Simulation summary

Crystal; Symmetry; Case; Theory; Remark; Result
AgZnInTe3; Cm; (010) surface, 8.9 Å film; GGA-PBEsol; -; valence band maximum below the vacuum level 5.07 eV
Si2As2O; Cmc21, orthorhombic; -; LAK; -; CBM effective mass 0.45 m₀
PbCdSe2; P63mc, hexagonal; -; HSE06@PBE; -; theoretical minimum direct band gap 1.858 eV
La6GeTe3S2; C2/m; (010) surface, 19.3 Å film; HSE; doubtful: it includes the strain energy of another functional's geometry; surface energy σ 0.77 J/m2